Simulation summary

According to PBE, monoclinic ordered W<sub>0.5</sub>Mo<sub>0.5</sub>Si<sub>2</sub> (No. 12) has a near-Fermi-level density of states (DOS, window half-width ≈ 0.4 eV) of 0.118 states/eV per atom.
At the PET-MAD-S 1.6 (machine-learned potential) level, MgGeN2 (R3m) shows a minimum optical phonon frequency ω<sub>min</sub> at the Γ point (imaginary modes negative) of 172.0 cm^-1.
According to SevenNet-l3i5 (machine-learned potential), a neutral Ni vacancy in trigonal nickel(II) sulfide (NiS) (No. 164) (36-atom cell, Ni-rich) has a formation energy of -0.11 eV.
According to r2SCAN, B substituting for Ge (site 3 of 6) in Ge6SiC (P3m1) (1 in 24) has an energy of substitution of 0.25 eV.
According to PBE, Al incorporated on the Si sublattice (site 5 of 5) in trigonal SnSi<sub>5</sub>C<sub>6</sub> (No. 156) (1 in 15) has an energy of substitution of 0.81 eV.
According to SevenNet-0 (machine-learned potential), hexagonal intermetallic NbCo<sub>3</sub> (No. 194) has a volume of 12.1 Å3/atom.
At the r2SCAN+rVV10 level, monoclinic AlB<sub>2</sub>N<sub>2</sub>P (No. 8) shows a polycrystalline shear modulus in the Voigt-Reuss-Hill approximation of 50.01 GPa, a Hill-averaged Young's modulus of 124.8 GPa and a ν (Hill average) of 0.248.
At the PBEsol level, the hexagonal intermetallic Cu<sub>3</sub>Sn(0001) surface (No. 194) (8.5 Å film) shows a surface energy per unit area of 1.11 J/m2.
At the PBEsol level, the rhombohedral ordered In<sub>0.2</sub>Ga<sub>0.8</sub>Sb(11-20) surface (No. 160) (8.8 Å film) shows an ionization energy of 4.56 eV.
At the PBEsol level, the (0001) surface of C40 TaSi2 (P6222) (8.7 Å film) shows an avg. NN distance r<sub>NN</sub> of 2.576 Å, a film thickness t from the outermost nuclear positions of 6.712 Å and a shortest interatomic contact of 2.525 Å.
According to LDA, the tetragonal Si<sub>3</sub>CGe<sub>2</sub>(1 0 0) surface (No. 119) (5.4 Å film) has a near-Fermi-level density of states (DOS, window half-width ≈ 0.2 eV) of 0.432 states/eV per atom.
At the PBE level, the (110) surface of B2 FeRh (Pm-3m) (4.3 Å film) shows a near-Fermi-level density of states (DOS, window half-width ≈ 0.2 eV) of 0.805 states/eV per atom, a spin polarization near the Fermi level of -51.05 % and a maximum local spin moment of 3.242 μ_B.
As measured, the (001) surface of Al (Fm-3m) has a work function of 4.41 eV (fcc, (001) face). According to LDA, the (0 0 1) facet of aluminum (Al) (22.1 Å film) has an E<sub>vac</sub> − E<sub>F</sub> of 4.41 eV.
According to PBE, the rhombohedral ordered Hg<sub>0.5</sub>Zn<sub>0.5</sub>Se<sub>0.5</sub>Te<sub>0.5</sub>(11-20) surface (No. 160) (8.5 Å film) has an ionization energy of 5.11 eV.
According to PBEsol, the thallium indium disulfide-III(11-20) surface (5.7 Å film) has an ionization energy of 4.80 eV.
At the PBE+D3(BJ) level, a sheet of GaTaTe4 (P2/m) (2 layers) shows a calculated bandgap of 0.00 eV.
According to LDA, the (10-10) facet of trigonal cesium hexafluorozirconate (Cs<sub>2</sub>ZrF<sub>6</sub>) (No. 164) (16.1 Å film) has an E<sub>vac</sub> − E<sub>CBM</sub> of 0.74 eV.
According to LDA, a neutral Sn vacancy in tetragonal CZTS (Cu<sub>2</sub>ZnSnS<sub>4</sub>) (No. 121) (32-atom cell, from the pure elements) has a formation energy of 3.35 eV.
Experiment gives HgS (F-43m) a C11 of 81.3 GPa (β, 300 K), a C12 of 62.2 GPa (β, 300 K) and a C44 of 26.4 GPa (cubic). At the PET-OMAD-S (machine-learned potential) level, β-mercury sulfide (No. 216) shows a polycrystalline shear modulus in the Voigt-Reuss-Hill approximation of 13.85 GPa, a Hill-averaged Young's modulus of 38.51 GPa, an elastic stiffness coefficient c<sub>11</sub> of 67.40 GPa, an elastic stiffness coefficient c<sub>12</sub> of 53.93 GPa, an elastic stiffness coefficient c<sub>44</sub> of 22.35 GPa and a ν (Hill average) of 0.390.
At the PET-MAD-S 1.6 (machine-learned potential) level, a neutral C vacancy in LaB4C2 (Amm2) (28-atom cell, from the pure elements) shows a formation energy of 0.52 eV.
At the PET-MAD-S 1.6 (machine-learned potential) level, a neutral N vacancy in trigonal Ga<sub>2</sub>NP (No. 156) (36-atom cell, from the pure elements) shows a formation energy of 1.97 eV.
When Cu (Fm-3m) is measured, the mean surface energy is 1.65 J/m². According to PW91, the (3 1 1) facet of copper (Cu) (9.7 Å film) has a surface energy per unit area of 1.91 J/m2.
At the PBEsol level, Zr incorporated on the Nb sublattice in tetragonal intermetallic TiNbCuAl<sub>5</sub> (No. 123) (1 in 4) shows an energy of substitution of -0.13 eV.
According to PBEsol, a (001) slab of silver chloride (AgCl) (about 11 Å thick, with K for the outermost Ag) (remark: doubtful) has an avg. NN distance r<sub>NN</sub> of 2.728 Å and a thickness between the outermost atoms of 8.809 Å.